DFT results

rev-vdW-DF2 run on formation of iPr-amd* and SiH3* from SiH3N(C(CH3)(NCH(CH3)2))(CH(CH3)2)* on the (111) surface of copper, iPr-amd: N,N'-diisopropylacetamidinate finished: N-Si distance in the transition state (breaking bond) = 2.50 Å, magnitude of the transition state's imaginary frequency (rigid slab) = 225 cm-1, net Bader charge on the adsorbate in the transition state = -0.32 e, zero-point correction to the forward barrier = -0.03 eV